formula  system  theory  remark  result
aqueous-phase hydrolysis of the Si-O linkage by water in the Si(OSiH3)(OH)2-OSiH3 cluster representing SiO2  3 further explicit waters, in pure water, associative path  ωB97M-V/SMD//B3LYP-D4  this method missed its lab check  ΔG‡(25 °C, largest rise from reactants or any earlier minimum) 90.3 kJ/mol; log10 of the pseudo-first-order Eyring rate constant per bond in s⁻¹ at 25 °C in pure water -3.0
aqueous Ga(OH)2(H2O)-AsH2 + HCl reaction (Ga–As cleavage, GaAs cluster model)  3 further explicit waters, etchant at 1 mol/L, its parts already together, direct path with no adduct  PBE0-D3(BJ)/SMD//B3LYP-D4  this method missed its lab check; a lower path may exist; the metal has fewer neighbors than in many solids, so may react far more easily than its film; the metal may hold too few waters; ωB97M-V's barriers on metals are below measured ones  overall free-energy barrier ΔG‡ (25 °C, largest climb from the reactants or any earlier minimum, even an off-pathway one) 80.7 kJ/mol; log10 k (Eyring, per bond, k in s⁻¹, 25 °C, 1 M preassociated etchant) -1.3
H2O2-mediated cleavage of the Hf–N bond in aqueous solution (O–O bond preserved, oxidised hafnium nitride surface modelled as a Hf(OH)3-NHHf(OH)3 cluster)  3 further explicit waters, etchant at 1 mol/L, a path on which the metal first binds the new group  ωB97M-V/SMD//B3LYP-D4  this method missed its lab check; the metal has fewer neighbors than in many solids, so may react far more easily than its film; the metal may hold too few waters; ωB97M-V's barriers on metals are below measured ones; forms with a further bridge, which can be much lower, were left out  ΔG‡(25 °C, largest rise from reactants or any earlier minimum) 61.6 kJ/mol; common logarithm of the transition-state theory (TST) rate per bond per second in 1 molar etchant at 25 °C 2.0
Si-N bond scission by aqueous H3PO4 in SiH(OH)2-NHSiH3 (a model cluster for Si3N4)  3 further explicit waters, etchant at 1 mol/L, an alternative to the lowest path found, associative path  r2SCAN-D4/SMD//B3LYP-D4  this method missed its lab check; ωB97M-V's Si-N barriers are far below those from measured etch rates  ΔG‡(25 °C, largest rise from reactants or any earlier minimum) 41.1 kJ/mol
the aqueous cleavage of the Si-Si bond of SiH(OSiH3)(SiH3)-SiH3 (a cluster model of silicon's native oxide) by HF  3 further explicit waters, etchant at 1 mol/L, associative path  ωB97M-V/C-PCM//B3LYP-D4  this method missed its lab check  ΔG‡(25 °C, largest rise from reactants or any earlier minimum) 99.0 kJ/mol; common logarithm of the transition-state theory (TST) rate per bond per second in 1 molar etchant at 25 °C -4.6
Si(OH)3-OSiH3 + NH4⁺/F⁻ (aqueous Si–O cleavage, SiO2 cluster model)  3 further explicit waters, etchant at 1 mol/L, its parts already together, associative path  r2SCAN-D4/SMD//B3LYP-D4  this method missed its lab check  ΔG‡(25 °C, largest rise from reactants or any earlier minimum) 53.0 kJ/mol; log10 k (Eyring, per bond, k in s⁻¹, 25 °C, 1 M preassociated etchant) 3.5
aqueous cleavage of the In-O bond of In(OH)2(H2O)-OZn(OH)(H2O)2 (a cluster model of an oxide of In, Ga, Zn or Sn, such as IGZO or ITO) by acid hydrolysis with H3O⁺  3 further explicit waters, etchant at 1 mol/L, hydrolysis  r2SCAN-D4/SMD//B3LYP-D4  this method missed its lab check; the metal has fewer neighbors than in many solids, so may react far more easily than its film; the metal may hold too few waters; ωB97M-V's barriers on metals are below measured ones; forms with a further bridge, which can be much lower, were left out  ΔG‡(25 °C, largest rise from reactants or any earlier minimum) 45.5 kJ/mol; common logarithm of the transition-state theory (TST) rate per bond per second in 1 molar etchant at 25 °C 4.8
aqueous cleavage of the Si-O bond of Si(OH)3-OAl(OH)3⁻ (a cluster model of a silicate of Al) by HF  3 further explicit waters, etchant at 1 mol/L, an alternative to the lowest path found, associative path  PBE0-D3(BJ)/SMD//B3LYP-D4  this method missed its lab check; the metal has fewer neighbors than in many solids, so may react far more easily than its film; the metal may hold too few waters; forms with a further bridge, which can be much lower, were left out  ΔG‡(25 °C, largest rise from reactants or any earlier minimum) 77.2 kJ/mol
the aqueous cleavage of the Si-H bond of SiH(GeH3)F-H (a cluster model of SiGe) by water  3 further explicit waters, in pure water, associative path  PBE0-D3(BJ)/SMD//B3LYP-D4  this method missed its lab check  ΔG‡(25 °C, largest rise from reactants or any earlier minimum) 64.2 kJ/mol; log10 of the pseudo-first-order Eyring rate constant per bond in s⁻¹ at 25 °C in pure water 1.5
aqueous-phase Si–O bond scission in the SiO2 cluster model Si(OH)2F-OSi(OH)3 by HO2⁻ without O–O cleavage in the anion  3 further explicit waters, etchant at 1 mol/L, associative path  r2SCAN-D4/SMD//B3LYP-D4  this method missed its lab check  ΔG‡(25 °C, largest rise from reactants or any earlier minimum) 54.3 kJ/mol; common logarithm of the transition-state theory (TST) rate per bond per second in 1 molar etchant at 25 °C 3.3
OH⁻-mediated Si–O bond scission in aqueous Si(OH)3-OTi(OH)3 (a molecular model of titanium silicate)  3 further explicit waters, etchant at 1 mol/L, associative path  ωB97M-V/SMD//B3LYP-D4  this method missed its lab check; the metal has fewer neighbors than in many solids, so may react far more easily than its film; the metal may hold too few waters; forms with a further bridge, which can be much lower, were left out  ΔG‡(25 °C, largest rise from reactants or any earlier minimum) 81.6 kJ/mol; common logarithm of the transition-state theory (TST) rate per bond per second in 1 molar etchant at 25 °C -1.5
Si-H oxidation of Si(OH)3-H by H2O2(aq)  3 further explicit waters, etchant at 1 mol/L, multistep oxidation  r2SCAN-D4/SMD//B3LYP-D4  this method missed its lab check  ΔG‡(25 °C, largest rise from reactants or any earlier minimum) 65.4 kJ/mol; common logarithm of the transition-state theory (TST) rate per bond per second in 1 molar etchant at 25 °C 1.3
aqueous cleavage of the Ti-N bond of Ti(NH2)3-NHTi(NH2)3 (a cluster model of a nitrogen-rich nitride of Ti) by HF  3 further explicit waters, etchant at 1 mol/L, a path on which the metal first binds the new group  ωB97M-V/SMD//B3LYP-D4  this method missed its lab check; the metal has fewer neighbors than in many solids, so may react far more easily than its film; the metal may hold too few waters; ωB97M-V's barriers on metals are below measured ones; forms with a further bridge, which can be much lower, were left out  overall free-energy barrier ΔG‡ (25 °C, largest climb from the reactants or any earlier minimum, even an off-pathway one) 40.8 kJ/mol; common logarithm of the transition-state theory (TST) rate per bond per second in 1 molar etchant at 25 °C 5.6
Si–O bond cleavage in Si(OH)3-OSi(OH)3 (a cluster model of SiO2) by HF2⁻ in aqueous solution  2 further explicit waters, etchant at 1 mol/L, associative path  ωB97M-V/C-PCM//B3LYP-D4  this method missed its lab check  ΔG‡(25 °C, largest rise from reactants or any earlier minimum) 45.3 kJ/mol; common logarithm of the transition-state theory (TST) rate per bond per second in 1 molar etchant at 25 °C 4.9
Si–N bond cleavage in the silicon nitride cluster model Si(OH)3-NHSiH3 by HF with HCl in aqueous solution  3 further explicit waters, etchant at 1 mol/L, its parts already together, associative path  PBE0-D3(BJ)/SMD//B3LYP-D4  this method missed its lab check; ωB97M-V's Si-N barriers are far below those from measured etch rates  ΔG‡(25 °C, largest rise from reactants or any earlier minimum) 27.1 kJ/mol; log10 k (Eyring, per bond, k in s⁻¹, 25 °C, 1 M preassociated etchant) 8.0
wet-etch reaction in which aqueous HF2⁻ breaks the Ge-Ge bond of germanium modeled as a Ge(GeH3)F2-GeH3 cluster  3 further explicit waters, etchant at 1 mol/L, an alternative to the lowest path found, associative path  r2SCAN-D4/SMD//B3LYP-D4  this method missed its lab check; rough, as a constrained structure stands in for a saddle; ωB97M-V's barriers for Ge and SiGe are far above those from measured etch rates  ΔG‡(25 °C, largest rise from reactants or any earlier minimum) 130.0 kJ/mol